Calculated properties

Formula, Symmetry, System, Method, Remark, Formation energy [eV]
Hf6TiC5N2, "Cm, No. 8", "neutral Va_C center (site 1 of 5), 42-atom simulation cell, with respect to the elemental phases", r2SCAN+rVV10, doubtful: it includes the strain energy of another functional's geometry, 1.6
ordered GaP0.625As0.375, "P3m1, No. 156", "neutral Va_Ga center (site 2 of 8), 48-atom simulation cell, with respect to the elemental phases", r2SCAN+rVV10, doubtful, 4.7
SnGeTe3, "P-31m, No. 162", "neutral Te_Sn center, 30-atom simulation cell, with respect to the elemental phases", r2SCAN+rVV10, -, 1.0
Ta2FeIr2NiZn2, P-4m2, "neutral Ni vacancy, 32-atom cell, from the pure elements", PET-OMat-S (machine-learned potential), -, 1.4
TiNb2Ru4Al, "R-3m, No. 166", "neutral Va_Ti center, 32-atom simulation cell, with respect to the elemental phases", hybrid DFT (HSE06), doubtful: it includes the strain energy of another functional's geometry, 2.4
V3Cu, "Pm-3n, No. 223", "neutral Va_Cu center, in the vanadium-rich limit, using a cell of 32 atoms", PET-OMat-S (machine-learned potential), -, 2.3
RuPdGaAl, "Pmmm, No. 47", "neutral Ru_Pd center, 32-atom simulation cell, with respect to the elemental phases", r2SCAN+rVV10, -, 0.1
CeRu2Ge2, "I4/mmm, No. 139", "neutral Ge_Ru center, 25-atom simulation cell, with respect to the elemental phases", BEEF-vdW, doubtful: it includes the strain energy of another functional's geometry, 1.9
LaInF6, "Fm-3m, No. 225", "neutral H_i center, 32-atom simulation cell, with respect to the elemental phases", DFT (r2SCAN), -, 2.2
CaRhGe2, C2/m, "neutral Rh vacancy, 32-atom cell, from the pure elements", WC, doubtful: it includes the strain energy of another functional's geometry, 2.0
TaW3SSe7, "Pm, No. 6", "neutral Va_Se center (site 2 of 7), 24-atom simulation cell, with respect to the elemental phases", PET-OMAD-S (machine-learned potential), doubtful: it includes the strain energy of another functional's geometry, 3.5
CoMoP2, "P63/mmc, No. 194", "neutral Mo_P center, 32-atom simulation cell, with respect to the elemental phases", SevenNet-l3i5 (machine-learned potential), -, 1.4
BaAu3Si, C2/m, "neutral Ba-on-Au antisite (8-fold site), 30-atom cell, from the pure elements", rev-vdW-DF2, doubtful: it includes the strain energy of another functional's geometry, 1.2
Cu2Te (copper(I) telluride), "C2/m, No. 12", "neutral Va_Cu center (9-fold site), in the tellurium-rich limit, using a cell of 24 atoms", HSE06+D3(BJ), doubtful: it includes the strain energy of another functional's geometry, 0.4
YScIn2N4, "I4/mmm, No. 139", "neutral F_i center, 32-atom simulation cell, with respect to the elemental phases", DFT (LDA), doubtful: it includes the strain energy of another functional's geometry, -1.5
Ca2PdIn, "P4/mmm, No. 123", "neutral H_i center, 32-atom simulation cell, with respect to the elemental phases", r2SCAN+SOC, -, -0.4